Relaxed structures from a DFT study of these cases, among others:
- the reaction O(surface) + 2 HF(g) → 2 F(surface) + H2O(g) on initially bare α-MoO3(010), after replacing 0.8 O per nm² by 2 F each
- the reaction O(surface) + F2(g) → 2 F(surface) + 1/2 O2(g) on initially bare α-MoO3(010), after replacing 0.8 O per nm² by 2 F each
- the reaction O(surface) + 2 HF(g) → 2 F(surface) + H2O(g) on initially bare α-MoO3(010), after replacing 1.5 O per nm² by 2 F each
- the reaction O(surface) + F2(g) → 2 F(surface) + 1/2 O2(g) on initially bare α-MoO3(010), after replacing 1.5 O per nm² by 2 F each
- the reaction O(surface) + 2 HF(g) → 2 F(surface) + H2O(g) on initially bare α-MoO3(010), after replacing 3.1 O per nm² by 2 F each
- the reaction O(surface) + F2(g) → 2 F(surface) + 1/2 O2(g) on initially bare α-MoO3(010), after replacing 3.1 O per nm² by 2 F each
- the reaction O(surface) + 2 HF(g) → 2 F(surface) + H2O(g) on initially bare α-MoO3(010), after replacing 5.4 O per nm² by 2 F each
- the reaction O(surface) + F2(g) → 2 F(surface) + 1/2 O2(g) on initially bare α-MoO3(010), after replacing 5.4 O per nm² by 2 F each

They can include metastable forms and reference structures, such as a clean host or a free molecule. Learned potentials proposed many of the starting structures, and made any amorphous part.

The surface at one coverage (F2Mo18O53), relaxed in r2SCAN+rVV10 with the first 27 atoms held:
73
Lattice="11.0355 0 0 0 11.7096 0 0 0 26" pbc="T T F"
O 2.753 3.767 2
O 6.432 3.767 2
O 10.111 3.767 2
O 2.753 7.671 2
O 6.432 7.671 2
O 10.111 7.671 2
O 2.753 11.574 2
O 6.432 11.574 2
O 10.111 11.574 2
Mo 2.754 3.602 3.657
Mo 6.432 3.602 3.657
Mo 10.111 3.602 3.657
Mo 2.754 7.505 3.657
Mo 6.432 7.505 3.657
Mo 10.111 7.505 3.657
Mo 2.754 11.409 3.657
Mo 6.432 11.409 3.657
Mo 10.111 11.409 3.657
O 2.754 1.868 3.876
O 6.432 1.868 3.876
O 10.111 1.868 3.876
O 2.754 5.771 3.876
O 6.432 5.771 3.876
O 10.111 5.771 3.876
O 2.754 9.674 3.876
O 6.432 9.674 3.876
O 10.111 9.674 3.876
O 0.91 11.684 4.095
O 4.599 0.005 4.216
O 8.257 0.003 4.197
O 0.916 3.88 4.218
O 4.593 3.899 4.2
O 8.271 3.901 4.201
O 0.916 7.814 4.216
O 4.595 7.794 4.2
O 8.277 7.797 4.205
F 10.045 11.698 5.945
O 6.442 3.918 6.04
O 10.118 3.877 6.035
O 2.744 7.831 6.036
O 6.45 7.787 6.043
O 6.426 11.7 5.974
O 2.741 3.853 6.058
O 10.142 7.863 6.052
O 2.776 11.681 6.069
O 8.28 2.012 6.339
O 0.917 5.924 6.323
O 4.568 5.923 6.332
O 4.624 9.817 6.329
O 8.283 9.848 6.347
O 4.616 2.043 6.361
O 8.317 5.942 6.353
Mo 4.581 0.301 6.545
Mo 8.181 0.285 6.559
O 0.824 1.878 6.601
Mo 0.912 4.208 6.579
Mo 4.59 4.187 6.576
Mo 8.283 4.205 6.563
Mo 4.602 8.091 6.565
Mo 8.282 8.109 6.571
Mo 0.931 8.163 6.599
O 0.98 9.926 6.586
Mo 1.187 0.299 7.226
O 4.733 0.078 8.19
O 8.065 0.13 8.209
O 8.278 4.026 8.219
O 0.906 4.08 8.242
O 4.601 4.05 8.235
O 0.942 7.835 8.23
O 4.59 7.934 8.224
O 8.277 7.949 8.228
F 10.769 11.461 8.259
O 2.136 0.611 8.553

The surface at one coverage (F4Mo18O52), relaxed in r2SCAN+rVV10 with the first 27 atoms held:
74
Lattice="11.0355 0 0 0 11.7096 0 0 0 26" pbc="T T F"
O 2.753 3.767 2
O 6.432 3.767 2
O 10.111 3.767 2
O 2.753 7.671 2
O 6.432 7.671 2
O 10.111 7.671 2
O 2.753 11.574 2
O 6.432 11.574 2
O 10.111 11.574 2
Mo 2.754 3.602 3.657
Mo 6.432 3.602 3.657
Mo 10.111 3.602 3.657
Mo 2.754 7.505 3.657
Mo 6.432 7.505 3.657
Mo 10.111 7.505 3.657
Mo 2.754 11.409 3.657
Mo 6.432 11.409 3.657
Mo 10.111 11.409 3.657
O 2.754 1.868 3.876
O 6.432 1.868 3.876
O 10.111 1.868 3.876
O 2.754 5.771 3.876
O 6.432 5.771 3.876
O 10.111 5.771 3.876
O 2.754 9.674 3.876
O 6.432 9.674 3.876
O 10.111 9.674 3.876
O 0.916 7.769 4.069
O 0.917 3.865 4.213
O 4.593 3.892 4.213
O 8.273 3.893 4.203
O 4.596 7.801 4.241
O 8.259 7.806 4.213
O 0.915 11.705 4.178
O 4.595 11.707 4.203
O 8.269 11.708 4.205
O 10.11 0.016 6.048
O 6.447 3.877 6.033
O 6.44 7.804 6.017
F 10.067 7.791 6.029
O 6.441 11.678 6.043
O 2.762 3.853 6.094
O 10.112 3.862 6.056
O 2.749 11.695 6.062
O 2.779 7.677 6.239
F 0.863 9.896 6.18
O 0.923 1.909 6.304
O 4.606 1.992 6.343
O 8.296 5.93 6.344
O 4.568 9.841 6.319
O 8.303 9.829 6.344
O 8.27 2.019 6.363
O 0.951 5.729 6.432
O 4.645 5.899 6.406
Mo 0.917 0.013 6.573
Mo 4.613 0.261 6.583
Mo 8.265 0.286 6.58
Mo 0.904 3.749 6.603
Mo 4.611 4.165 6.595
Mo 8.264 4.197 6.574
Mo 4.591 8.108 6.592
Mo 8.223 8.098 6.565
Mo 1.52 7.011 7.615
O 4.622 0.107 8.241
O 8.261 0.114 8.237
O 4.651 3.959 8.247
O 8.251 4.035 8.231
O 8.169 7.931 8.218
O 4.75 7.992 8.246
O 0.909 11.697 8.23
O 0.854 3.733 8.262
F 1.653 8.74 8.315
F 10.913 6.955 8.479
O 2.515 6.14 8.612

The surface at one coverage (F4Mo18O52), relaxed in r2SCAN+rVV10 with the first 27 atoms held:
74
Lattice="11.0355 0 0 0 11.7096 0 0 0 26" pbc="T T F"
O 2.753 3.767 2
O 6.432 3.767 2
O 10.111 3.767 2
O 2.753 7.671 2
O 6.432 7.671 2
O 10.111 7.671 2
O 2.753 11.574 2
O 6.432 11.574 2
O 10.111 11.574 2
Mo 2.754 3.602 3.657
Mo 6.432 3.602 3.657
Mo 10.111 3.602 3.657
Mo 2.754 7.505 3.657
Mo 6.432 7.505 3.657
Mo 10.111 7.505 3.657
Mo 2.754 11.409 3.657
Mo 6.432 11.409 3.657
Mo 10.111 11.409 3.657
O 2.754 1.868 3.876
O 6.432 1.868 3.876
O 10.111 1.868 3.876
O 2.754 5.771 3.876
O 6.432 5.771 3.876
O 10.111 5.771 3.876
O 2.754 9.674 3.876
O 6.432 9.674 3.876
O 10.111 9.674 3.876
O 4.602 11.671 4.075
O 0.911 3.903 4.192
O 4.593 3.862 4.214
O 8.273 3.901 4.192
O 0.917 7.799 4.2
O 4.593 7.796 4.22
O 8.271 7.8 4.203
O 0.902 11.708 4.201
O 8.27 11.7 4.262
O 2.732 3.932 6.014
O 6.449 3.894 6.024
O 10.113 3.881 6.022
O 10.118 7.817 6.039
F 2.716 11.677 5.982
O 10.145 11.675 6.007
O 2.763 7.76 6.058
O 6.431 7.775 6.062
F 4.614 5.886 6.216
O 0.942 2.005 6.335
O 8.277 2.003 6.338
O 8.296 5.938 6.332
O 0.963 9.821 6.341
O 6.451 11.613 6.31
O 0.888 5.951 6.352
O 8.296 9.813 6.397
O 4.544 1.937 6.511
Mo 0.901 0.282 6.56
Mo 8.351 0.286 6.608
Mo 4.584 3.635 6.584
Mo 0.918 4.21 6.552
Mo 8.263 4.199 6.551
Mo 4.583 7.874 6.595
Mo 0.904 8.087 6.582
Mo 8.278 8.071 6.592
O 4.613 9.708 6.579
Mo 5.301 11.16 7.73
O 0.842 0.115 8.213
O 0.917 4.017 8.206
O 4.586 3.985 8.218
O 8.27 4.022 8.207
O 4.592 7.614 8.234
O 0.895 7.944 8.241
O 8.292 7.886 8.246
O 8.525 0.165 8.261
F 3.583 11.232 8.403
F 5.681 0.996 8.669
O 6.154 10.125 8.697

The surface at one coverage (F8Mo18O50), relaxed in r2SCAN+rVV10 with the first 27 atoms held:
76
Lattice="11.0355 0 0 0 11.7096 0 0 0 26" pbc="T T F"
O 2.753 3.767 2
O 6.432 3.767 2
O 10.111 3.767 2
O 2.753 7.671 2
O 6.432 7.671 2
O 10.111 7.671 2
O 2.753 11.574 2
O 6.432 11.574 2
O 10.111 11.574 2
Mo 2.754 3.602 3.657
Mo 6.432 3.602 3.657
Mo 10.111 3.602 3.657
Mo 2.754 7.505 3.657
Mo 6.432 7.505 3.657
Mo 10.111 7.505 3.657
Mo 2.754 11.409 3.657
Mo 6.432 11.409 3.657
Mo 10.111 11.409 3.657
O 2.754 1.868 3.876
O 6.432 1.868 3.876
O 10.111 1.868 3.876
O 2.754 5.771 3.876
O 6.432 5.771 3.876
O 10.111 5.771 3.876
O 2.754 9.674 3.876
O 6.432 9.674 3.876
O 10.111 9.674 3.876
O 4.604 11.675 4.033
O 4.598 7.761 4.085
O 0.888 0.002 4.186
O 8.291 0.011 4.226
O 0.913 3.894 4.235
O 4.589 3.881 4.224
O 8.268 3.895 4.211
O 0.901 7.787 4.239
O 8.283 7.796 4.265
O 2.694 0.002 6.001
O 10.124 0.047 6.04
O 10.101 3.876 6.041
O 10.118 7.739 6.027
F 6.476 7.8 6.045
F 6.532 11.638 6.019
O 2.749 3.855 6.084
O 6.406 3.882 6.093
O 2.713 7.708 6.184
F 0.868 1.999 6.262
F 4.592 1.997 6.269
O 8.229 5.902 6.343
O 8.316 9.794 6.325
O 8.233 2.052 6.36
O 4.585 5.779 6.446
O 0.884 5.886 6.417
O 0.855 9.813 6.361
Mo 8.351 0.312 6.539
Mo 8.366 8.081 6.506
Mo 1.062 0.023 6.559
Mo 4.59 3.813 6.607
Mo 0.891 4.153 6.566
Mo 8.276 4.169 6.591
Mo 0.977 8.024 6.588
F 4.434 9.056 7.415
Mo 4.339 7.21 7.553
O 1.125 0.136 8.224
O 8.348 0.081 8.191
O 0.881 3.9 8.212
O 8.316 4.027 8.249
O 0.838 7.902 8.242
O 8.338 7.886 8.197
O 4.59 3.778 8.266
O 5.808 7.111 8.617
O 3.192 6.743 8.662
F 6.528 9.463 9.364
F 7.647 6.12 10.14
Mo 6.908 7.804 10.09
F 8.389 8.502 10.913
O 5.803 7.732 11.32

The surface at one coverage (F8Mo18O50), relaxed in r2SCAN+rVV10 with the first 27 atoms held:
76
Lattice="11.0355 0 0 0 11.7096 0 0 0 26" pbc="T T F"
O 2.753 3.767 2
O 6.432 3.767 2
O 10.111 3.767 2
O 2.753 7.671 2
O 6.432 7.671 2
O 10.111 7.671 2
O 2.753 11.574 2
O 6.432 11.574 2
O 10.111 11.574 2
Mo 2.754 3.602 3.657
Mo 6.432 3.602 3.657
Mo 10.111 3.602 3.657
Mo 2.754 7.505 3.657
Mo 6.432 7.505 3.657
Mo 10.111 7.505 3.657
Mo 2.754 11.409 3.657
Mo 6.432 11.409 3.657
Mo 10.111 11.409 3.657
O 2.754 1.868 3.876
O 6.432 1.868 3.876
O 10.111 1.868 3.876
O 2.754 5.771 3.876
O 6.432 5.771 3.876
O 10.111 5.771 3.876
O 2.754 9.674 3.876
O 6.432 9.674 3.876
O 10.111 9.674 3.876
O 4.591 11.672 4.048
O 4.583 7.766 4.075
O 0.896 0.004 4.239
O 8.294 0.01 4.22
O 0.916 3.894 4.214
O 4.595 3.88 4.217
O 8.274 3.893 4.22
O 8.286 7.797 4.22
O 0.902 7.804 4.258
O 10.129 3.865 6.048
F 2.705 7.811 6.027
O 10.104 7.796 6.013
F 2.706 11.644 6.03
F 6.47 11.679 6.02
O 10.121 0.017 6.082
O 2.769 3.88 6.076
O 6.426 3.895 6.094
O 6.448 7.719 6.138
F 4.601 2.018 6.279
O 0.946 5.925 6.341
O 0.907 9.817 6.334
O 8.261 9.869 6.291
O 0.964 2.023 6.366
O 8.246 2.002 6.356
O 4.571 5.794 6.427
O 8.316 5.902 6.379
Mo 0.816 8.097 6.505
Mo 8.19 8.128 6.545
Mo 0.905 0.295 6.569
Mo 8.28 0.266 6.576
Mo 4.598 3.844 6.608
Mo 0.913 4.193 6.577
Mo 8.297 4.178 6.594
F 4.764 9.096 7.409
Mo 4.883 7.243 7.505
O 0.903 0.097 8.222
O 8.265 0.094 8.232
O 0.89 4.029 8.234
O 0.842 7.896 8.191
O 8.348 7.989 8.2
O 4.586 3.812 8.267
O 8.313 4.002 8.25
O 6.014 6.755 8.619
O 3.408 7.162 8.583
F 2.656 9.499 9.34
F 1.606 6.134 10.125
Mo 2.329 7.827 10.066
F 0.844 8.5 10.906
O 3.448 7.775 11.284

The surface at one coverage (F14Mo18O47), relaxed in r2SCAN+rVV10 with the first 27 atoms held:
79
Lattice="11.0355 0 0 0 11.7096 0 0 0 26" pbc="T T F"
O 2.753 3.767 2
O 6.432 3.767 2
O 10.111 3.767 2
O 2.753 7.671 2
O 6.432 7.671 2
O 10.111 7.671 2
O 2.753 11.574 2
O 6.432 11.574 2
O 10.111 11.574 2
Mo 2.754 3.602 3.657
Mo 6.432 3.602 3.657
Mo 10.111 3.602 3.657
Mo 2.754 7.505 3.657
Mo 6.432 7.505 3.657
Mo 10.111 7.505 3.657
Mo 2.754 11.409 3.657
Mo 6.432 11.409 3.657
Mo 10.111 11.409 3.657
O 2.754 1.868 3.876
O 6.432 1.868 3.876
O 10.111 1.868 3.876
O 2.754 5.771 3.876
O 6.432 5.771 3.876
O 10.111 5.771 3.876
O 2.754 9.674 3.876
O 6.432 9.674 3.876
O 10.111 9.674 3.876
O 4.593 3.89 4.065
O 4.588 7.761 4.061
O 4.588 11.653 4.05
O 8.293 3.897 4.242
O 8.291 7.801 4.247
O 8.294 11.707 4.239
O 0.912 3.883 4.277
O 0.889 7.78 4.252
O 0.891 11.696 4.274
F 4.544 1.971 5.954
F 6.448 7.762 6.009
F 6.471 11.687 6.028
F 6.493 3.864 6.07
O 10.139 3.881 6.076
F 2.678 7.862 6.056
O 10.104 7.852 6.083
F 2.681 11.606 6.069
O 10.095 11.632 6.084
O 2.732 3.756 6.301
F 0.921 9.732 6.282
O 8.219 9.818 6.35
O 8.285 2.014 6.355
O 0.896 5.916 6.405
O 8.288 5.931 6.351
O 0.87 1.946 6.457
Mo 0.867 0.198 6.577
Mo 8.268 0.29 6.58
Mo 8.352 4.198 6.574
Mo 0.859 7.739 6.608
Mo 8.237 8.097 6.569
Mo 0.998 4.027 6.653
Mo 4.364 2.866 7.565
O 4.622 4.5 8.105
O 8.297 0.109 8.232
F 5.892 2.054 8.205
O 8.342 4.019 8.228
O 0.73 7.931 8.244
O 8.239 7.917 8.222
O 0.863 11.621 8.213
O 0.849 3.942 8.303
F 2.79 6.176 8.274
F 5.166 7.501 8.301
O 5.784 10.09 8.278
O 3.183 2.174 8.514
F 3.24 9.239 8.457
Mo 4.886 9.142 9.312
Mo 4.022 5.93 9.678
F 5.79 5.581 10.086
O 3.82 7.494 10.42
F 6.223 8.572 10.436
F 4.289 10.333 10.561
O 3.199 4.865 10.657

The surface at one coverage (F18Mo18O45), relaxed in r2SCAN+rVV10 with the first 27 atoms held:
81
Lattice="11.0355 0 0 0 11.7096 0 0 0 26" pbc="T T F"
O 2.753 3.767 2
O 6.432 3.767 2
O 10.111 3.767 2
O 2.753 7.671 2
O 6.432 7.671 2
O 10.111 7.671 2
O 2.753 11.574 2
O 6.432 11.574 2
O 10.111 11.574 2
Mo 2.754 3.602 3.657
Mo 6.432 3.602 3.657
Mo 10.111 3.602 3.657
Mo 2.754 7.505 3.657
Mo 6.432 7.505 3.657
Mo 10.111 7.505 3.657
Mo 2.754 11.409 3.657
Mo 6.432 11.409 3.657
Mo 10.111 11.409 3.657
O 2.754 1.868 3.876
O 6.432 1.868 3.876
O 10.111 1.868 3.876
O 2.754 5.771 3.876
O 6.432 5.771 3.876
O 10.111 5.771 3.876
O 2.754 9.674 3.876
O 6.432 9.674 3.876
O 10.111 9.674 3.876
O 4.571 3.865 4.103
O 8.294 3.864 4.108
O 4.572 7.768 4.103
O 8.294 7.768 4.108
O 4.572 11.672 4.103
O 8.294 11.671 4.108
O 0.913 3.899 4.323
O 0.913 7.802 4.323
O 0.913 11.705 4.323
F 2.742 3.898 6.103
F 10.133 3.896 6.144
F 2.743 7.801 6.103
F 10.133 7.799 6.144
F 2.743 11.704 6.103
F 10.133 11.702 6.144
O 6.411 3.756 6.183
O 6.411 7.659 6.182
O 6.411 11.563 6.182
O 0.919 2.037 6.367
O 0.919 5.94 6.367
O 0.92 9.843 6.368
Mo 0.924 0.318 6.555
Mo 0.924 4.221 6.555
Mo 0.924 8.124 6.555
Mo 6.314 0.02 7.845
Mo 6.313 3.923 7.845
Mo 6.314 7.826 7.845
O 6.354 1.735 8.085
O 6.354 5.638 8.085
O 6.355 9.541 8.084
O 0.954 0.104 8.212
F 4.557 3.596 8.226
O 0.954 4.007 8.212
F 4.558 7.5 8.225
O 0.954 7.91 8.212
F 4.558 11.402 8.225
F 8.152 3.594 8.361
F 8.152 7.497 8.36
F 8.153 11.401 8.36
F 6.454 3.648 10.108
F 6.455 7.552 10.108
F 6.455 11.454 10.108
O 8.255 1.601 10.407
F 10.068 3.645 10.365
O 8.255 5.504 10.407
F 10.068 7.548 10.364
O 8.256 9.407 10.406
F 10.069 11.452 10.365
Mo 8.297 3.323 10.675
Mo 8.298 7.226 10.675
Mo 8.298 11.129 10.675
O 8.138 3.466 12.321
O 8.139 7.37 12.321
O 8.139 11.272 12.32

The surface at one coverage (F28Mo18O40), relaxed in r2SCAN+rVV10 with the first 27 atoms held:
86
Lattice="11.0355 0 0 0 11.7096 0 0 0 26" pbc="T T F"
O 2.753 3.767 2
O 6.432 3.767 2
O 10.111 3.767 2
O 2.753 7.671 2
O 6.432 7.671 2
O 10.111 7.671 2
O 2.753 11.574 2
O 6.432 11.574 2
O 10.111 11.574 2
Mo 2.754 3.602 3.657
Mo 6.432 3.602 3.657
Mo 10.111 3.602 3.657
Mo 2.754 7.505 3.657
Mo 6.432 7.505 3.657
Mo 10.111 7.505 3.657
Mo 2.754 11.409 3.657
Mo 6.432 11.409 3.657
Mo 10.111 11.409 3.657
O 2.754 1.868 3.876
O 6.432 1.868 3.876
O 10.111 1.868 3.876
O 2.754 5.771 3.876
O 6.432 5.771 3.876
O 10.111 5.771 3.876
O 2.754 9.674 3.876
O 6.432 9.674 3.876
O 10.111 9.674 3.876
O 4.583 3.858 4.143
O 8.28 3.863 4.131
O 4.569 7.768 4.127
O 8.281 7.763 4.11
O 4.574 11.672 4.112
O 8.299 11.677 4.076
O 0.923 0.001 4.315
O 0.904 3.902 4.304
O 0.924 7.801 4.326
F 2.703 3.944 6.038
F 10.094 7.886 5.988
F 10.137 0.001 6.067
F 10.116 3.867 6.146
O 6.652 11.428 6.149
F 2.692 7.775 6.243
F 2.72 11.671 6.15
O 0.936 2.048 6.347
O 0.841 5.947 6.361
F 6.383 7.257 6.373
O 0.907 9.855 6.38
Mo 0.893 4.23 6.546
Mo 0.862 8.14 6.548
Mo 0.912 0.33 6.552
F 4.439 1.948 6.74
O 6.49 3.635 6.845
O 7.364 9.275 7.626
O 8.685 6.761 7.752
Mo 6.85 10.995 7.76
Mo 5.382 2.995 7.899
F 4.169 4.334 8.046
F 8.47 0.063 8.11
Mo 7.186 7.376 8.061
F 5.064 10.81 8.145
O 0.839 0.14 8.211
O 0.989 4.01 8.201
O 0.634 7.904 8.189
F 6.304 1.292 8.29
F 6.313 5.845 8.582
F 5.104 8.12 8.596
F 2.923 9.302 8.895
F 3.755 1.998 9.192
O 2.914 6.601 9.202
F 6.074 3.342 9.555
F 7.419 7.874 9.811
Mo 3.636 7.925 9.868
F 6.902 10.843 9.855
F 2.704 11.637 10.283
O 1.501 2.312 10.748
F 4.773 9.738 10.825
Mo 2.984 1.617 10.932
F 4.914 7.137 10.928
F 5.085 0.609 11.049
F 2.558 8.265 11.298
F 4.014 3.035 11.485
Mo 6.04 10.815 11.798
F 7.077 9.34 12.048
F 7.393 0.257 12.203
F 2.905 0.997 12.652
O 5.207 10.808 13.228
